Task: estimate the r²SCAN+rVV10 with HSE06 band edges result for R-3c Al2O3(11-23) on Fm-3m RbI(100).
Answer: valence offset (film less substrate) -1.08 eV and conduction offset (film less substrate) 2.51 eV

Q: What does r²SCAN+rVV10 give for Ni₃P(110) (I4̄) deposited on TaB₂(101̄2) (P6/mmm)?
A: The work of separation is 3.58 J/m², the shortest distance across is 2.04 Å and the contact potential is 0.82 eV.

Task: estimate the r²SCAN+rVV10 result for La₂Si₂O₇(001) (P2₁/c) deposited on TiAl(001) (P4/mmm) (remark: this method missed its lab check).
Answer: static permittivity of the film's bulk crystal along the normal 10.7 and electronic permittivity of the film's bulk crystal along the normal 3.27

Q: What does r2SCAN give for a ScP/3C-SiC(100) stack?
A: The interface energy is 2.11 J/m².

Q: What does r²SCAN+rVV10 give for ThSe(100) (Fm3̄m) deposited on Pt₆Si₅(001) (P2₁/m)?
A: The work of separation is 2.64 J/m², the shortest distance across is 2.77 Å and the contact potential is -2.54 eV.

Q: What does r²SCAN+rVV10 give for Ta₂AlC(0001) (P6₃/mmc) deposited on Fe₃Si(111) (Fm3̄m)?
A: The work of separation is 5.01 J/m², the shortest distance across is 2.47 Å and the contact potential is 0.33 eV.

Q: What does r2SCAN give for a Sc₃RuC₄/c-BN(001) stack?
A: The interface energy is 2.00 J/m².

Task: estimate the r²SCAN+rVV10 with HSE06 band edges result for Pmn21 Cu2CdSiSe4(110) on I41/amd GdVO4(110) (remark: 4f levels left out).
Answer: valence offset (film less substrate) 3.41 eV and conduction offset (film less substrate) 0.52 eV

Q: What does r²SCAN with HSE06 band edges give for a V/CdS(0001) stack (remark: this method failed a lab check: a barrier's change between two contacts on one III–V crystal; this method failed a lab check: a barrier's change between two nitrides or other such compounds on Si or Ge)?
A: The electron barrier is -0.01 eV and the hole barrier is 2.17 eV.

Q: What does r²SCAN+rVV10 give for the calcite-type MgCO₃(101̄4)–Au(001) interface (remark: this method failed a lab check: a work of adhesion's change between two substrates)?
A: The work of separation is 0.47 J/m², the work of adhesion (at most twice the metal's surface energy) is 0.47 J/m² and the contact angle is 132 degrees.

Q: What does r²SCAN+rVV10 give for CdSe(110) (F4̄3m) deposited on GeTe(112̄0) (R3m)?
A: The work of separation is 0.67 J/m², the shortest distance across is 2.76 Å and the interface dipole is -0.05 eV.

Q: What does r²SCAN+rVV10 with HSE06 band edges give for P-4m2 AlInAs2(112) [zincblende (110)] on Ia-3 Y2O3(110)?
A: The valence offset (film less substrate) is 2.78 eV and the conduction offset (film less substrate) is -1.50 eV.

Q: What does HSE06+SOC give for the CdMgS (Cd fraction 0.125)/GeSn (Sn fraction 0.09375) heterojunction on a (110) GaAs substrate (remark: this method failed a lab check: barrier for electrons)?
A: The electron barrier from the first layer into the second is -0.507 eV.

Task: estimate the dielectric-dependent PBE0 result for Sr₀.₇Ga₀.₃O₁.₁₅ on GaN (remark: a learned potential made the glass).
Answer: computed insulator gap 4.998 eV

Q: What does r²SCAN+rVV10 give for Nb₂C(201) (Pnma) deposited on Ba₃P₄(010) (Fdd2)?
A: The shortest distance across is 2.34 Å and the interface dipole is 1.36 eV.

Task: estimate the r²SCAN+rVV10 result for HfO₂(010) (Pbca) deposited on WSi₂(001) (I4/mmm) (remark: this method missed its lab check).
Answer: static permittivity of the film's bulk crystal along the normal 22.4 and electronic permittivity of the film's bulk crystal along the normal 4.88

Task: estimate the r²SCAN+rVV10 with HSE06 band edges result for the β-YF3-type YF₃(010)–Ca(111) interface.
Answer: electron barrier 2.29 eV

Q: What does r²SCAN+rVV10 with HSE06 band edges give for the LaMg₃(100) (Fm3̄m)/SrS₂(001) (I4/mcm) interface (remark: this method failed a lab check: a barrier's change between two metals on one substrate)?
A: The electron barrier is 0.50 eV and the hole barrier is 1.88 eV.

Task: estimate the r²SCAN+rVV10 with HSE06 band edges result for Cmcm NiB(010) on F-43m CdSe(110) (remark: this method failed a lab check: a barrier's change between two metals on one substrate).
Answer: electron barrier 0.33 eV and hole barrier 1.06 eV

Task: estimate the r²SCAN+rVV10 result for MnPt(001) (P4/mmm) deposited on ScAl₃(100) (Pm3̄m).
Answer: work of separation 5.39 J/m², shortest distance across 2.55 Å and contact potential 0.78 eV

Task: estimate the r2SCAN result for a MgAu/GaN(101̄0) stack.
Answer: interface energy 1.18 J/m²

Task: estimate the r²SCAN+rVV10 result for YOF(0001) (R3̄m) deposited on Bi₂O₂Se(101) (I4/mmm).
Answer: work of separation 0.26 J/m², shortest distance across 2.85 Å and interface dipole -0.18 eV

Q: What does r²SCAN with HSE06 band edges give for a Rh/H-terminated diamond(100) stack (remark: this method failed its lab check)?
A: The electron barrier is 4.69 eV and the hole barrier is 0.61 eV.

Q: What does a dielectric-dependent hybrid+SOC give for SrHf0.75Ti0.25O3/BaZrO3 on LaInO3(001)?
A: The hole barrier from the first layer into the second is 0.137 eV, the computed first layer's gap is 4.733 eV and the computed second layer's gap is 5.265 eV.